PBEsol on r2SCAN geometries predicts that palladium diffusing by the vacancy mechanism in vanadium nitride in P-6m2 (V-site substitutional–vacancy pair, vacancy also on the V site) (remark: not checked against measurements; a structure wasn't relaxed in its final electronic state) has an Eb(solute–vacancy), with Eb > 0 for attraction of 0.77 eV. optB86b-vdW on r2SCAN geometries gives vanadium diffusing by the vacancy mechanism in Nb4N3 in I4/mmm (substituting for Nb, as a complex with a vacant Nb site) (remark: not checked against measurements) an Eb(solute–vacancy), with Eb > 0 for attraction of -0.02 eV. optB86b-vdW on r2SCAN geometries predicts that lithium diffusing by the vacancy mechanism in rhodium aluminide in Pm-3m (substituting for Rh, as a complex with a vacant Rh site) (remark: not checked against measurements) has an Eb(solute–vacancy), with Eb > 0 for attraction of 0.06 eV. PBEsol on r2SCAN geometries predicts that aluminum diffusing by the vacancy mechanism in trinickel silicide in Pm-3m (substituting for Ni, as a complex with a vacant Ni site) (remark: not checked against measurements) has an Eb(solute–vacancy), with Eb > 0 for attraction of 0.11 eV. optB86b-vdW on r2SCAN geometries predicts that platinum diffusing by the vacancy mechanism in tungsten carbide in P-6m2 (substituting for W, as a complex with a vacant W site) (remark: not checked against measurements) has an Eb(solute–vacancy), with Eb > 0 for attraction of 0.94 eV. PBEsol on r2SCAN geometries gives vanadium diffusing by the vacancy mechanism in iridium oxide in P4_2/mnm (substituting for Ir, as a complex with a vacant Ir site) (remark: not checked against measurements) an Eb(solute–vacancy), with Eb > 0 for attraction of 1.05 eV. r2SCAN gives gallium diffusing by the vacancy mechanism in dinickel silicide in Pnma (replacing nickel, paired with a nickel vacancy, b the shortest and c the longest axis) (remark: not checked against measurements) an Eb(solute–vacancy), with Eb > 0 for attraction of 0.23 eV. PBEsol on r2SCAN geometries predicts that Bi migration by the vacancy mechanism in ZrB2 in P6/mmm (on Zr's site, paired with a vacancy of Zr) (remark: not checked against measurements; may not be converged with the cell's size) has an Eb(solute–vacancy), with Eb > 0 for attraction of 0.52 eV.